Simulation summary

formula; space group; case; functional; remark; result; observed
trigonal MgHg₂ZnS₄; P3m1; -; r²SCAN; -; E_f -0.7 eV atom⁻¹; -
cubic CsK₂P; Fm-3m; on the lattice of RbK2P; PBEsol; -; "min. optical phonon freq. at Γ (imag. as negative) 76.06 cm⁻¹; average electronic part of the relative permittivity 6.995; long-wavelength index of refraction (isotropic average) 2.645; birefringence (ne − no) 0.000"; -
tetragonal Hf₂Ir; I4/mcm; -; PBEsol; -; V/N 19 Å³/atom; -
tetragonal TiNb₅W₂Al₄; I4mm; +2.4% shear strain between [110] and [001]; MACE-MPA-0 (machine-learned potential); doubtful: the cells may differ in a second way, such as a distortion that only some of them made, so their differences needn't come from the stated change; min. optical phonon freq. at Γ (imag. as negative) -38.69 cm⁻¹; -
ZrAuCuSn; Pmmm; -; r²SCAN; -; "electron-phonon coupling constant λ 0.475; electron MFP at 300 K 5.557 nm"; -
hexagonal Cr₂GaB; P6₃/mmc; -; r²SCAN; without LO-TO splitting; highest optical phonon frequency at Γ 710 cm⁻¹; -
triclinic In₂SnTe₃S₂; P1; -; B1WC; doubtful: it includes the strain energy of another functional's geometry; ΔH_mix relative to In₂SnS₅ (P1) and In₂SnTe₅ (P1) 30.05 meV atom⁻¹; -
monoclinic Mg₂VN₃; C2/c; -; PBEsol; -; hole eff. mass (directional harmonic avg.) 0.484 m_0; -
tetragonal Li₄GaBr₅; I4/m; -; r²SCAN; -; min. optical phonon freq. at Γ (imag. as negative) -49.13 cm⁻¹; -
Hf2Zr2N3; I4/mmm; -; PBEsol; -; E_f -1.7 eV atom⁻¹; -
GaAsSSe3; P1; -; PBEsol; -; min. optical phonon freq. at Γ (imag. as negative) 40.89 cm⁻¹; -
orthorhombic RbKPdBr₄; Pmmm; -; r²SCAN; -; computed minimum vertical band gap 1.496 eV; -
tetragonal Ta₄Nb₃; I4/mmm; -; LDA; -; DOS within ~0.2 eV of EF 1.397 states/eV per atom; -
cubic AgSn₂; Fm-3m; +1.6% biaxial strain in the (111) plane; HSE06; doubtful; strain-induced change in total energy 0.453 meV atom⁻¹; -
hexagonal HfAuAl; P6₃/mmc; -; PET-MAD-S 1.6 (machine-learned potential); -; E_f -0.6 eV atom⁻¹; -
trigonal In₄Al₂PSb₅; P3m1; +3% biaxial strain in the (0001) plane; PET-OMat-S (machine-learned potential); -; "strain-induced change in total energy 15.61 meV atom⁻¹; direction-averaged in-plane stress σip (positive for tension) 2.442 GPa"; -
rhombohedral MoNi₄; R-3m; -; MACE-MPA-0 (machine-learned potential); without LO-TO splitting; highest optical phonon frequency at Γ 252 cm⁻¹; -
K2AgIrH6; P-3m1; -; PBEsol0+SOC; without LO-TO splitting; highest optical phonon frequency at Γ 2022 cm⁻¹; -
Ca2SnTe3; P-3m1; -; MACE-MPA-0 (machine-learned potential); -; incompressibility 37 GPa; -
Al2SnSe; I-42d; -; LDA; -; computed band gap Eg 0.9 eV; -
AlN; P42/mnm; -; PET-OMat-S+D3(BJ) (machine-learned potential); -; "κl,avg (300 K) 218.4 W m⁻¹ K⁻¹; lattice thermal conductivity perpendicular to the c axis at 300 K 186.8 W m⁻¹ K⁻¹; lattice contribution to the c-axis thermal conductivity at 300 K 281.6 W m⁻¹ K⁻¹; orientation-averaged phonon thermal conductivity at 300 K for isotopically pure material 218.7 W m⁻¹ K⁻¹"; "AlN (P63mc): thermal conductivity = 180 W/(m K) (substrate ceramic), thermal conductivity = 170 W/(m K) (manufacturer's data); AlN (wurtzite, P63mc): thermal conductivity = 180 W/(m K) (ceramic)"
Mg2Cd2SSe3; P3m1; +2% biaxial strain in the (11-20) plane, other dimensions held; HSE06; -; computed minimum vertical band gap 2.104 eV; -
trigonal Sn₂GeSe₃; P3m1; +0.8% biaxial strain in the (11-20) plane; PBEsol; -; "strain-induced change in total energy 0.902 meV atom⁻¹; direction-averaged in-plane stress σip (positive for tension) 0.704 GPa"; -
AgSnBr3; P1; -; PBEsol; -; hole eff. mass (directional harmonic avg.) 0.824 m_0; -
Ti3NbPd2; P4/mmm; -; r²SCAN; -; incompressibility 154 GPa; -
trigonal BaZrSb₂O₈; P-3m1; -; PBEsol; -; V/N 18 Å³/atom; -
tetragonal Cu₂Co₂PtNi; P4/mmm; +0.5% biaxial strain in the (001) plane; PBEsol; -; min. optical phonon freq. at Γ (imag. as negative) 89.62 cm⁻¹; -
monoclinic In₂PbGeTe₂; Cm; -; optPBE-vdW; -; V/N 37 Å³/atom; -
rhombohedral TaS₂H; R3m; -; LDA; -; "min. optical phonon freq. at Γ (imag. as negative) 264.7 cm⁻¹; average electronic part of the relative permittivity 9.803; long-wavelength index of refraction (isotropic average) 3.131"; -
ScHfZn4; P4/mmm; -; r²SCAN; -; "DOS within ~0.2 eV of EF 0.611 states/eV per atom; isotropically averaged Drude plasma energy 5.506 eV; Drude ħω_p (ab-plane component) 5.680 eV; directionally averaged resistivity–mean free path product 10.24 10⁻¹⁶ Ω m²; basal-plane ρλ 9.624 10⁻¹⁶ Ω m²"; -
CdAl4As4S; R3m; -0.75% biaxial strain in the (0001) plane; PBEsol; -; "strain-induced change in total energy 1.261 meV atom⁻¹; direction-averaged in-plane stress σip (positive for tension) -1.108 GPa"; -
TaNb3AsSb3; Pmm2; -; OFR2; -; V/N 20 Å³/atom; -